compound, symmetry, case, theory, remark, result
Si₂₇C₁₈O₄₅H₅₄ supercell representing low-k OSG (SiCOH) with 2 terminal methyls per 3 Si, -, "one Cl2 molecule, diffusion bottleneck in a single cell, its center 1.57 Å from the closest atom of the guest-free glass, closest contact d(Cl–H) = 2.40 Å", r²SCAN+rVV10, "the glass is a bond-switching model; for the intact gas, which may also react with the glass", length of the hop over the barrier 3.7 Å; largest net move of an atom of the glass in the hop over the barrier 1.7 Å; barrier of that single hop from its shallower side (at coarser settings) 0.08 eV; barrier of that single hop from its deeper side (at coarser settings) 0.58 eV
[Pd(C₂O₄)(H₂O)₂] species in an aqueous medium, -, "square planar, singlet, ligand bound by 2 carboxyl O; ligand, in any protonation state: oxalate", B3LYP-D4/C-PCM with no outer waters, -, highest harmonic wavenumber 3783 cm-1
"1T-SnS₂ (monolayer, free-standing), defect: K adatom", -, -, HSE06, depends on the cell's size; not checked against measurements, formation energy when neutral (from bcc K) -1.62 eV
amorphous In-Ga-Zn oxide (In:Ga:Zn = 3:1:2), -, "O atom (neighbours Zn at 1.94 Å (which has 5 O), In at 2.12 Å (5 O), In at 2.31 Å (6 O), In at 2.33 Å (6 O)), defect-free, quenched sample 1, 1 eV broadening, energy scale calibrated to ZnO's measured peak", r²SCAN with a full core hole, such values missed their lab check; a learned potential made the glass, onset of the O K-edge absorption (where the cross-section reaches 0.25 Mb) 531.75 eV; centroid of the O K-edge absorption (over 528 to 548 eV) 538.24 eV; peak energy of the O K-edge absorption (1st of 2 peaks) 533.3 eV; peak energy of the O K-edge absorption (2nd of 2 peaks) 536.4 eV
free-standing (111) slab of polar orthorhombic (Pca21) Hf₀.₅Zr₀.₅O₂ with 5 cation layers, -, "polar along c, Hf and Zr ordered in alternate layers, after adsorption of 6 H₂O on each face of the 45 Å² cell", r²SCAN on r²SCAN+rVV10 geometries, not checked against measurements; some molecules are loosely bound and turn easily; sensitive to the arrangement of H, vacuum level at the polarization's positive face minus that at its negative face -2.76 eV
ligand redistribution ScBr₃(g) + SiH₂Cl₂(g) → ScBr₂Cl(g) + SiH₂BrCl(g), -, -, ωB97M-V//ωB97X-D3(BJ), not checked against measurements, reaction enthalpy at 298 K 5.5 kJ/mol; Gibbs energy of reaction at 100 °C and 1 bar -1.0 kJ/mol; Gibbs energy of reaction at 200 °C and 1 bar -2.8 kJ/mol; Gibbs energy of reaction at 300 °C and 1 bar -4.7 kJ/mol; Gibbs energy of reaction at 400 °C and 1 bar -6.6 kJ/mol
"amorphous Si₃N₄ film surface with NH₂ and NH site densities of 4.3 and 4.3 nm⁻², respectively", -, "inhibitor layer of CF3COOH (bound by CF3COOH + NH2* → C2O2F3* + NH3), slab cell with a surface area of 1.16 nm²", rev-vdW-DF2//r²SCAN+rVV10, r2SCAN+rVV10 missed its lab check on layers' densities and losses; one patch of a glass that a learned potential made; the slab has a lower form, saturation coverage (until sites run out or further molecules gain over 0.7 eV less than the first) 3.4 molecules per nm²
t-Hf₀.₅Zr₀.₅O₂ (P42/nmc), -, "epitaxial constraint: polar phase (101), biaxial strain -2%, orientation of lowest energy for this phase, 1 SQS, Hf₁₆Zr₁₆O₆₄", r2SCAN, not checked against measurements, mean optical permittivity 4.90
orthorhombic calcium monosilicide (CaSi), Cmcm, "off-stoichiometric, +0.2 at.% Ca", RPBE + transition-state theory with r²SCAN vibrations, the same calculation in r2SCAN missed its lab check on diffusion in compounds; a lower path may exist, Arrhenius activation energy at 300 °C of the net-transport (not tracer) diffusivity of Ca (along c) 1.29 eV; log10 of the net-transport (not tracer) diffusivity of Ca in cm²/s at 100 °C (along c) -25.9; log10 of the net-transport (not tracer) diffusivity of Ca in cm²/s at 300 °C (along c) -19.7; log10 of the net-transport (not tracer) diffusivity of Ca in cm²/s at 400 °C (along c) -18.0
amorphous HfO2 with 6.7 OH per nm², -, "GeH4 adsorbed, 1.19 nm² cell", r²SCAN+rVV10, not checked against measurements; one patch of a glass that a learned potential made, molecular adsorption energy (negative if bound) -0.41 eV
the gas-phase dissociation WO2H2⁻ → W(O)H2⁻ + O, -, -, ωB97M-V//ωB97X-D3(BJ), not checked against measurements; a ground state's spin is unsure, dissociation energy at 0 K 8.08 eV
second transition state in the aqueous cleavage of the Al-O bond of Al(OH)2(H2O)-OSi(OH)3 (a cluster model of a silicate of Al) by H2O2 (keeping its O-O bond), -, "3 further explicit waters, etchant at 1 mol/L, a path on which the metal first binds the new group; at this point: H transfer", ωB97M-V/SMD//B3LYP-D4, -, Al-O Wiberg bond order (bond to the leaving group) 0.58; intrinsic atomic orbital charge on the central Al 1.54 e; intrinsic atomic orbital charge on the leaving O -1.07 e